First-principles data

At the r²SCAN level, BaScPd2 (P4/mmm) shows a hyperbolic window width of 0.00 eV and a mean imaginary dielectric constant ε₂ due to interband transitions at wavelengths of 800 to 2500 nm of 24.
At the r2SCAN+rVV10 level, Ba2RhPd3Bi4 (P-4m2) shows a hyperbolic window width of 0.00 eV and a mean imaginary dielectric constant ε₂ due to interband transitions at wavelengths of 800 to 2500 nm of 28.
At the r²SCAN level, B₂BaRh₃ (P6/mmm) shows a hyperbolic window width of 0.00 eV and a mean imaginary dielectric constant ε₂ due to interband transitions at wavelengths of 800 to 2500 nm of 21.
At the r²SCAN level, KLiSn (I4/mmm) shows a hyperbolic window width of 1.15 eV and a mean imaginary dielectric constant ε₂ due to interband transitions at wavelengths of 800 to 2500 nm of 0.59.
According to r²SCAN, CaGe₂Rh₂ (P4/nmm) has a hyperbolic window width of 0.00 eV and a mean imaginary dielectric constant ε₂ due to interband transitions at wavelengths of 800 to 2500 nm of 44.
According to r²SCAN, Ta6Mo5Pt (Immm) has a hyperbolic window width of 0.00 eV and a mean imaginary dielectric constant ε₂ due to interband transitions at wavelengths of 800 to 2500 nm of 51.
According to r²SCAN, BaCu₃Zn₂ (Cmcm) has a hyperbolic window width of 0.00 eV and a mean imaginary dielectric constant ε₂ due to interband transitions at wavelengths of 800 to 2500 nm of 49.
At the r²SCAN level, Cu₂La₂Pd₃ (Cmcm) shows a hyperbolic window width of 0.00 eV and a mean imaginary dielectric constant ε₂ due to interband transitions at wavelengths of 800 to 2500 nm of 35.
According to r²SCAN, CHf₄N₃ (R3̄m) has a hyperbolic window width of 0.00 eV and a mean imaginary dielectric constant ε₂ due to interband transitions at wavelengths of 800 to 2500 nm of 17.
According to r²SCAN, GaMg₄Rh (C2/c) has a hyperbolic window width of 0.00 eV and a mean imaginary dielectric constant ε₂ due to interband transitions at wavelengths of 800 to 2500 nm of 63.
At the r²SCAN level, Rh₆Sc₅Ti (Cmmm) shows a hyperbolic window width of 0.00 eV and a mean imaginary dielectric constant ε₂ due to interband transitions at wavelengths of 800 to 2500 nm of 34.
According to r²SCAN, AgLa₂Ru (Amm2) has a hyperbolic window width of 0.00 eV and a mean imaginary dielectric constant ε₂ due to interband transitions at wavelengths of 800 to 2500 nm of 35.
At the r²SCAN level, Ge₂Pd₈Si (C2/m) shows a hyperbolic window width of 0.00 eV and a mean imaginary dielectric constant ε₂ due to interband transitions at wavelengths of 800 to 2500 nm of 25.
At the r²SCAN level, CuPd₃Y₃ (Imm2) shows a hyperbolic window width of 0.00 eV and a mean imaginary dielectric constant ε₂ due to interband transitions at wavelengths of 800 to 2500 nm of 37.
According to r²SCAN, AgBa₂Pt (P2₁/m) has a hyperbolic window width of 0.00 eV and a mean imaginary dielectric constant ε₂ due to interband transitions at wavelengths of 800 to 2500 nm of 12.
At the r²SCAN level, NiRh (C2/m) shows a hyperbolic window width of 0.00 eV and a mean imaginary dielectric constant ε₂ due to interband transitions at wavelengths of 800 to 2500 nm of 66.
According to r²SCAN, Ba₂Ga₃Ge₄Pd (P4̄m2) has a hyperbolic window width of 0.00 eV and a mean imaginary dielectric constant ε₂ due to interband transitions at wavelengths of 800 to 2500 nm of 37.
At the r²SCAN level, AlNi₂Pt (P4/mmm) shows a hyperbolic window width of 0.00 eV and a mean imaginary dielectric constant ε₂ due to interband transitions at wavelengths of 800 to 2500 nm of 41.
According to r²SCAN, BeTa (Cmcm) has a hyperbolic window width of 0.00 eV and a mean imaginary dielectric constant ε₂ due to interband transitions at wavelengths of 800 to 2500 nm of 32.
At the r²SCAN level, B₄HfNb (P6/mmm) shows a hyperbolic window width of 0.00 eV and a mean imaginary dielectric constant ε₂ due to interband transitions at wavelengths of 800 to 2500 nm of 26.
According to r²SCAN, Mg₃PtRh₂ (Cmmm) has a hyperbolic window width of 0.00 eV and a mean imaginary dielectric constant ε₂ due to interband transitions at wavelengths of 800 to 2500 nm of 25.
At the r²SCAN level, Al₆Cu₆Hf (Immm) shows a hyperbolic window width of 0.00 eV and a mean imaginary dielectric constant ε₂ due to interband transitions at wavelengths of 800 to 2500 nm of 35.
According to r²SCAN, Cu₉Mg₂Pr (P6₃/mmc) has a hyperbolic window width of 0.00 eV and a mean imaginary dielectric constant ε₂ due to interband transitions at wavelengths of 800 to 2500 nm of 61.
At the r²SCAN level, Ga₃La₄Pt (Pmm2) shows a hyperbolic window width of 0.00 eV and a mean imaginary dielectric constant ε₂ due to interband transitions at wavelengths of 800 to 2500 nm of 40.
According to r²SCAN, Ba2AgGa4Si3 (P-4m2) has a hyperbolic window width of 0.00 eV and a mean imaginary dielectric constant ε₂ due to interband transitions at wavelengths of 800 to 2500 nm of 32.
According to r²SCAN, Ga₃LaPd (Cmcm) has a hyperbolic window width of 0.00 eV and a mean imaginary dielectric constant ε₂ due to interband transitions at wavelengths of 800 to 2500 nm of 34.
At the r²SCAN level, La₂Pt₄RhSn₃ (P4̄m2) shows a hyperbolic window width of 0.00 eV and a mean imaginary dielectric constant ε₂ due to interband transitions at wavelengths of 800 to 2500 nm of 39.
At the r²SCAN level, Ag₅AsSe₆ (C2/m) shows a hyperbolic window width of 0.00 eV and a mean imaginary dielectric constant ε₂ due to interband transitions at wavelengths of 800 to 2500 nm of 35.
According to r²SCAN, Ta2Mo3 (P4/mmm) has a hyperbolic window width of 0.00 eV and a mean imaginary dielectric constant ε₂ due to interband transitions at wavelengths of 800 to 2500 nm of 32.
According to r²SCAN, Ba2Ag3Sn6 (P-62m) has a hyperbolic window width of 0.00 eV and a mean imaginary dielectric constant ε₂ due to interband transitions at wavelengths of 800 to 2500 nm of 40.
According to r²SCAN, BPt₄Sr (P6/mmm) has a hyperbolic window width of 0.00 eV and a mean imaginary dielectric constant ε₂ due to interband transitions at wavelengths of 800 to 2500 nm of 35.
At the r²SCAN level, AgCIrLa₂ (P4/mmm) shows a hyperbolic window width of 0.00 eV and a mean imaginary dielectric constant ε₂ due to interband transitions at wavelengths of 800 to 2500 nm of 21.